Simulation summary

amorphous InGaZnO4 (cooled at 270 K/ps), In atom (bonded to 5 O; 3.81 Å from the defect) at an O vacancy holding one H (charge +1; as H on metal; the missing O was bonded to 2 In, 1 Ga and 1 Zn; nearest metals Ga at 1.8 Å, In at 2.2 Å, In at 2.3 Å, Zn at 2.4 Å and In at 3.6 Å)
functional: DFT (r2SCAN)
remark: not checked against measurements; a learned potential made the glass; without the cell's charged background, about 0.2 eV higher per unit of positive charge; with the core hole its sign may differ
initial-state In 1s core-level binding energy shift relative to the In average in the defect-free film: 0.04 eV
initial-state contribution to the In 1s binding energy shift, referenced to the same atom with no defect present: 0.10 eV